DFT results

Within HSE, A15 V3Au ((110) biaxial strain, ε = +1.6%) (remark: without LO-TO splitting) is found to have a top zone-centre optical mode of 271 cm⁻¹.